Calculated properties

formula  theory  spacing [Å]
Ir(111) on HfO2(111) (baddeleyite structure)  r2SCAN+rVV10  1.76